crystal, space group, system, method, result
chalcostibite-type copper antimony diselenide, -, -, r²SCAN, V/N 24 Å3/atom
Li4(SO4)S, C2, -, r²SCAN, formation enthalpy -1.8 eV atom⁻¹
ThIr2Si2, No. 129, -, r²SCAN, V/N 17 Å3/atom
BaMg2Bi2, No. 164, (01-11) surface plane, r2SCAN+rVV10, surface energy per unit area 0.5 J m-2
Cu2Ta3PS4, No. 6, -, DFT-LDA, computed band gap E_g 0.0 eV
"strained hBN:C [C_B at (-1,0), (0,0) + C_N at (-1,-1), (1,1), ε = (+2%, 0%)]", -, -, r2SCAN Berry phase and orbital centroids, Stark dipole Δμ 17.4 D
ThCo3, No. 12, -, r²SCAN, formation enthalpy 0.0 eV atom⁻¹
WB2P4, No. 186, "(0001) surface plane, another cut of the same face", r²SCAN, surface energy per unit area 1.7 J m-2